DFT results

compound & space group & system & functional & remark & result & measured \\
\hline
VOBr$_2$ & Immm, #71 & two-dimensional crystal, thickness of 2 layers & r2SCAN+rVV10 & - & net spin moment 0.25 μB/atom & - \\
chalcopyrite ZnSnAs$_2$ & I$\bar{4}$2d, #122 & Te$_{\mathrm{Zn}}$ center, 1/8 substitution & HSE & doubtful & substitution energy E$_{sub}$ 4.03 eV & - \\
Ta2NbW3Mo6 & Immm & (001) surface, 20.1 Å film & r²SCAN & - & E$_{vac}$ − E$_F$ 4.60 eV & - \\
NaZn$_2$GaO$_4$ & I$\bar{4}$2m, #121 & - & GGA-PBEsol & - & mass density 4.848 g cm⁻³; mean distance to the closest neighbouring atom 1.936 Å; unit-cell edge length a 4.830 Å; c 8.443 Å; mean separation ⟨d⟩ between zinc and its 4 closest neighbors 1.988 Å & - \\
Tl2GeF6 & Fm-3m & - & PET-MAD-S 1.6 (machine-learned potential) & - & Hill-averaged shear modulus G$_H$ 11.77 GPa; polycrystalline Young's modulus (Hill) 29.91 GPa; second-order elastic constant C$_{11}$ 37.35 GPa; second-order elastic constant C$_{12}$ 13.85 GPa; second-order elastic constant C$_{44}$ 11.79 GPa; ν$_H$ 0.270 & - \\
Ni$_3$Te$_2$Se$_4$ & C2/m, #12 & - & HSE & doubtful: it includes the strain energy of another functional's geometry & E$_f$ -0.24 eV per atom & - \\
orthorhombic-I HfO$_2$(010) surface & - & 10.0 Å thick & HSE & - & CBM depth below vacuum 2.75 eV & HfO2 (phase not stated): electron affinity 2.5 eV \\
InSnTe & R$\bar{3}$m, #166 & two-dimensional crystal, thickness of 2 layers & r2SCAN+D3(BJ) & - & cleaving energy 0.24 J/m² & - \\
C$_3$Se$_2$Cl$_4$ & P2$_1$/m, #11 & Va$_{\mathrm{Cl}}^{×}$ center (site 3 of 3), supercell of 36 atoms & optB88-vdW & - & net spin magnetisation per cell 1 μ_B; maximum local spin moment 0.424 μ_B & - \\
Al$_2$BAs$_3$ & I$\bar{4}$m2, #119 & Va$_{\mathrm{Al}}^{×}$ center, supercell of 30 atoms & r²SCAN & - & net spin magnetisation per cell 0.999 μ_B; maximum local spin moment 0.148 μ_B & - \\
NbPd2Al & P4/mmm & Si substituting for Al, 1 in 8 & MS-B86bl & doubtful: it includes the strain energy of another functional's geometry & substitution energy E$_{sub}$ 0.92 eV & - \\
Pd2Te3 & R-3 & neutral N interstitial, 40-atom cell & OFR2 & - & N(E) within ~0.4 eV of E$_F$ 0.502 states/eV per atom & - \\
ordered Al$_{0.5}$Ga$_{0.5}$N & P3m1, #156 & Va$_{\mathrm{N}}^{×}$ center (next to 1 Al and 3 Ga), supercell of 32 atoms & HSE06+D3(BJ) & doubtful & net spin magnetisation per cell 0.500 μ_B; maximum local spin moment 0.077 μ_B & - \\
CsCuF3 & I4/mcm & - & rev-vdW-DF2 & - & calculated band gap E$_g$ 0.00 eV & - \\
Ba$_3$Pd$_4$Au$_4$ & I$\bar{4}$2m, #121 & - & mBEEF & - & N(E) within ~0.4 eV of E$_F$ 0.245 states/eV per atom & - \\
Fe3Al & Fm-3m & Ag substituting for Fe (next to 8 Fe), 1 in 24 & AM05 & - & N(E) within ~0.4 eV of E$_F$ 0.996 states/eV per atom; spin polarisation of the electronic states near the Fermi level -42.70 %; maximum local spin moment 2.421 μ_B & - \\
HfAuAg & P4/nmm, #129 & Ga$_{\mathrm{Au}}$ center, 1/8 substitution & DFT-LDA & - & N(E) within ~0.4 eV of E$_F$ 0.429 states/eV per atom & - \\
AgHS(110) surface & Ama2, #40 & 8.6 Å thick & GGA-PBEsol & - & calculated minimum direct band gap 1.668 eV & - \\
IrGe$_2$ & C2/m, #12 & Ir$_{\mathrm{Ge}}^{×}$ center (5-fold site), supercell of 36 atoms & HSE & - & N(E) within ~0.4 eV of E$_F$ 0.327 states/eV per atom & - \\
Pd$_5$Pt$_3$Te$_{12}$ & Pm, #6 & - & GGA-PBEsol & - & mean separation ⟨d⟩ between platinum and its 6 closest neighbors 2.665 Å; mean separation ⟨d⟩ between palladium and its 6 closest neighbors 2.676 Å & - \\
Au$_2$Ag & I4$_1$/amd, #141 & Va$_{\mathrm{Au}}^{×}$ center (next to 6 Ag and 6 Au), supercell of 24 atoms & SOGGA & - & N(E) within ~0.4 eV of E$_F$ 0.325 states/eV per atom & - \\
AgBSe$_2$ & - & Va$_{\mathrm{Se}}^{×}$ center (4-fold site) in a sheet, 32 atoms per supercell, pure elements as reference & SevenNet-l3i5 (machine-learned potential) & - & formation energy E$_f$ 1.01 eV & - \\
BaPdNiGa(11$\bar{2}$0) surface & R3m, #160 & 8.6 Å thick & MGGAC & - & E$_{vac}$ − E$_F$ 2.95 eV & - \\
B8 AlP & - & - & HSE & - & N(E) within ~0.2 eV of E$_F$ 0.088 states/eV per atom & - \\